Computed values

Crystal & Case & Theory & Remark & Result \\
\hline
Ru-for-Co substitution at the Si-terminated CoSi₂(111) ∥ 2L graphene CSL interface & solute density one per 1.10 nm², 3:7 coincidence cell, 10.9° rotation, graphene strained by 0.1% and 0.1% & RPBE+D4 & the same calculation in r2SCAN missed its lab check; an idealized interface, with no sites tried inside the graphene & ΔW_sep per solute atom (Rice-Wang), solute on the CoSi₂ fracture surface, negative for embrittlement 0.03 eV \\
Si(110) with H termination away from the reaction site & reaction SbH3(g) → SbH2* + H* (dissociative adsorption) at two top atoms that face each other across a trough (bare Si and bare Si), in-plane supercell area 1.25 nm² & RPBE//r²SCAN+rVV10 & not checked against measurements & ΔE_rxn from the separated reactants to the product -2.09 eV \\